Crystal  Symmetry  Theory  Least plasma energy over polarisations [eV]  Share of sunlight that a flat surface absorbs [%]  Plasmonic quality −ε1/ε2 at 633 nm  Reflectance at 633 nm [%]
ZrSCl  Pmmn  r2SCAN+rVV10  0.86  57  0.00  40